Computed values

Ca4Cu3Zn2P5 (P6_3/mmc, hexagonal), negative charge carriers (e⁻) / HSE06 + SOC / S at carrier concentration 1e+18 cm⁻³ and T = 900 K: 119 uV/K / S at carrier concentration 1e+19 cm⁻³ and T = 900 K: -295 uV/K / S at carrier concentration 1e+20 cm⁻³ and T = 900 K: -338 uV/K / S at carrier concentration 1e+21 cm⁻³ and T = 900 K: -163 uV/K
gallium(III) telluride (I4_1md, tetragonal), negative charge carriers (e⁻) / HSE06 + SOC / S at carrier concentration 1e+18 cm⁻³ and T = 900 K: -658 uV/K / S at carrier concentration 1e+19 cm⁻³ and T = 900 K: -460 uV/K / S at carrier concentration 1e+20 cm⁻³ and T = 900 K: -267 uV/K / S at carrier concentration 1e+21 cm⁻³ and T = 900 K: -95 uV/K
Ba3MgNb2O9 (P-3m1), electrons / HSE06 + SOC / S at carrier concentration 1e+18 cm⁻³ and T = 900 K: -757 uV/K / S at carrier concentration 1e+19 cm⁻³ and T = 900 K: -559 uV/K / S at carrier concentration 1e+20 cm⁻³ and T = 900 K: -365 uV/K / S at carrier concentration 1e+21 cm⁻³ and T = 900 K: -184 uV/K
CaBeB2O5 (P21/c), holes / r2SCAN + SOC (remark: The holes are so heavy that they may hop rather than move in bands, which the calculation assumes) / S at carrier concentration 1e+18 cm⁻³ and T = 900 K: 855 uV/K / S at carrier concentration 1e+19 cm⁻³ and T = 900 K: 657 uV/K / S at carrier concentration 1e+20 cm⁻³ and T = 900 K: 458 uV/K / S at carrier concentration 1e+21 cm⁻³ and T = 900 K: 261 uV/K
HfTi2Ni3PdAs4 (Pm, monoclinic), negative charge carriers (e⁻) / r2SCAN + SOC (remark: The undoped crystal's own electrons and holes change the coefficient by 10 μV/K or more up to 10²¹ per cm³ at 300 K, up to 10²¹ at 600 K and up to 10²¹ at 900 K, and the second set's often at heavier doping and lower temperature too. Those values hang on the overlap, and on giving electrons and holes the same relaxation time. r2SCAN can close a real gap. HSE06 gives these bands no gap) / S at carrier concentration 1e+18 cm⁻³ and T = 900 K: -2 uV/K / S at carrier concentration 1e+19 cm⁻³ and T = 900 K: -3 uV/K / S at carrier concentration 1e+20 cm⁻³ and T = 900 K: -6 uV/K / S at carrier concentration 1e+21 cm⁻³ and T = 900 K: -38 uV/K
Rb2Pd(NO2)2Cl2 (Cmce, orthorhombic), holes / HSE06 + SOC / S at carrier concentration 1e+18 cm⁻³ and T = 900 K: 765 uV/K / S at carrier concentration 1e+19 cm⁻³ and T = 900 K: 566 uV/K / S at carrier concentration 1e+20 cm⁻³ and T = 900 K: 367 uV/K / S at carrier concentration 1e+21 cm⁻³ and T = 900 K: 157 uV/K
kesterite AgCuZnSnSe4, negative charge carriers (e⁻) / r2SCAN + SOC (remark: The undoped crystal's own electrons and holes change the coefficient by 10 μV/K or more up to 10¹⁸ per cm³ at 600 K and up to 10¹⁹ at 900 K, and the second set's often at heavier doping and lower temperature too. Those values hang on the gap, and on giving electrons and holes the same relaxation time. r2SCAN usually makes a gap too narrow. HSE06 gives these bands a gap of 0.75 eV) / S at carrier concentration 1e+18 cm⁻³ and T = 900 K: -94 uV/K / S at carrier concentration 1e+19 cm⁻³ and T = 900 K: -129 uV/K / S at carrier concentration 1e+20 cm⁻³ and T = 900 K: -137 uV/K
Ti3SnO8 (P2, monoclinic), negative charge carriers (e⁻) / r2SCAN + SOC / S at carrier concentration 1e+18 cm⁻³ and T = 900 K: -746 uV/K / S at carrier concentration 1e+19 cm⁻³ and T = 900 K: -548 uV/K / S at carrier concentration 1e+20 cm⁻³ and T = 900 K: -352 uV/K / S at carrier concentration 1e+21 cm⁻³ and T = 900 K: -173 uV/K
lithium lanthanum tetraphosphate (C2/c, monoclinic), negative charge carriers (e⁻) / r2SCAN + SOC (remark: The electrons are so heavy that they may hop rather than move in bands, which the calculation assumes) / S at carrier concentration 1e+18 cm⁻³ and T = 900 K: -882 uV/K / S at carrier concentration 1e+19 cm⁻³ and T = 900 K: -683 uV/K / S at carrier concentration 1e+20 cm⁻³ and T = 900 K: -485 uV/K / S at carrier concentration 1e+21 cm⁻³ and T = 900 K: -284 uV/K
La2GeWO8 (I-4, tetragonal), holes / HSE06 + SOC / S at carrier concentration 1e+18 cm⁻³ and T = 900 K: 862 uV/K / S at carrier concentration 1e+19 cm⁻³ and T = 900 K: 664 uV/K / S at carrier concentration 1e+20 cm⁻³ and T = 900 K: 465 uV/K / S at carrier concentration 1e+21 cm⁻³ and T = 900 K: 267 uV/K
NaP15 (P-1), holes / HSE06 + SOC / S at carrier concentration 1e+18 cm⁻³ and T = 900 K: 755 uV/K / S at carrier concentration 1e+19 cm⁻³ and T = 900 K: 557 uV/K / S at carrier concentration 1e+20 cm⁻³ and T = 900 K: 359 uV/K / S at carrier concentration 1e+21 cm⁻³ and T = 900 K: 163 uV/K
Rb2(OH)Br (P2_1/m, monoclinic), negative charge carriers (e⁻) / r2SCAN + SOC / S at carrier concentration 1e+18 cm⁻³ and T = 900 K: -520 uV/K / S at carrier concentration 1e+19 cm⁻³ and T = 900 K: -324 uV/K / S at carrier concentration 1e+20 cm⁻³ and T = 900 K: -145 uV/K